First-principles data

* SnYTe2Se2 in P4/nmm: r2SCAN+rVV10 share of sunlight that a flat surface absorbs 48 %, plasmonic quality −ε1/ε2 at 633 nm 0.00, reflectance at 633 nm 40 %, transmittance of daylight through a film 10 nm thick 33 %, contrast of the reflectance between polarisations at 633 nm 15 points, ratio of the second-greatest to the greatest of the three principal plasma energies 1
* MoRbO3Cl in Cm: HSE calculated least direct gap 3.84 eV
* Ag2Ba3Te4 in Cm: r2SCAN+rVV10 calculated band gap 1.03 eV
* elpasolite CoNaK2F6: r2SCAN+rVV10 formation energy -2.83 eV per atom
* ZnLaPO in R-3m, temperature: 300: Boltzmann equation in PET-MAD (on a structure that the potential relaxed and DFT didn't) free path beyond which half of the heat is carried at 300 K by the Boltzmann equation in a learned potential 57.7 nm
* SbOBr in C2/c: r2SCAN+D4 volume 24.5 Å³ per atom
* ZnIBr in Pmmn: r2SCAN+D4 net magnetic moment 0.00 μB per atom
* SnPt3Mg3Ge2 in I-4m2: r²SCAN net magnetic moment 0.00 μB per atom
* ThBi2O3S2 in P4/nmm: r2SCAN+rVV10 volume 19.1 Å³ per atom
* WNbRbO6 in P41: r²SCAN calculated band gap 3.66 eV
* PtCaNa2 in Cmcm: r²SCAN mean ε2 of the transitions between bands from 800 to 2500 nm 25.7, mean absorption of a small sphere in water from 700 to 1350 nm 8.8 μm² per μm³, mean absorption of a small sphere in water from 400 to 700 nm 46.9 μm² per μm³
* Ba2KSbO in P4/mmm: G0W0 from r2SCAN (with r2SCAN's spin-orbit coupling added) calculated least direct gap by G0W0 with spin-orbit coupling 1.05 eV, calculated excess of the least direct gap over the band gap by G0W0 with spin-orbit coupling 0.00 eV
* Pt2SrGe2 in I4/mmm: GGA-PBE density 10.01 g/cm³, energy above competing phases 53 meV/atom, cohesive energy 4.77 eV/atom, states at Fermi level 0.53 per eV per atom
* RuCaSi in P4/nmm: GGA-PBEsol logarithmic mean energy of the phonons that couple 18.8 meV, product of λ and the phonons' mean square energy 124 meV²
* Ta2BiCsO7 in Pmc21: r²SCAN volume 15.7 Å³ per atom
* OsMo2V2 in R-3m: GGA-PBEsol resistivity at 300 K 10.2 μΩ cm
* Cu9K2Se8 in C2/m, element: K: a learned potential, harmonic, on a structure that the potential relaxed and DFT didn't lowest optical phonon at Γ (negative if imaginary) by a learned potential 23 cm⁻¹, highest phonon at Γ without the LO shift by a learned potential 329 cm⁻¹, lowest phonon among the waves that double the cell (negative if imaginary) by a learned potential 11 cm⁻¹, most imaginary phonon (negative, or 0 if there is none) by a learned potential 0 cm⁻¹, top of the phonon spectrum by a learned potential 333 cm⁻¹, mean phonon frequency by a learned potential 134 cm⁻¹
* AgMg9Si5 in I-4: r2SCAN with the coupling to phonons Sommerfeld coefficient γ in r2SCAN 10.66 mJ/(mol K²)
* BiO2 (bismuth dioxide) in P42/mnm: r²SCAN least plasma energy over polarisations 3.62 eV, share of sunlight that a flat surface absorbs 65 %, transmittance of daylight through a film 200 nm thick 25 %
* Tc2LaSi2B in P4/mmm: r²SCAN formation energy -0.68 eV per atom
* SnZnMo2V4 in Pmmm: r²SCAN formation energy 0.00 eV per atom
* Cd4CsAs3 in P4/mmm, temperature: 300: r²SCAN ratio of the best direction's lattice thermal conductivity to the worst's at 300 K by the Boltzmann equation in r2SCAN 2.91, share of the lattice thermal conductivity that is tunnelling between modes at 300 K by the Boltzmann equation in r2SCAN 12 %, share of the heat-carrying phonons' scattering that is by four-phonon collisions at 300 K by the Boltzmann equation in r2SCAN 20 %
* RbNaH3 in Pm-3m: BEEF-vdW largest atomic moment 0.27 μB, magnetisation 0.12 T, size of the spin polarisation at Fermi level 100 %, lead of parallel spins over the best other order 18 meV per magnetic atom
* CaCO3 in P1: r²SCAN density 2.80 g/cm³, cohesive energy 6.06 eV/atom [observed: CaCO3 (R-3c): cohesive energy = 2850 kJ/mol (standard enthalpy of atomisation); CaCO3 (calcite, R-3c): density = 2.71 g/cm³ (298 K)]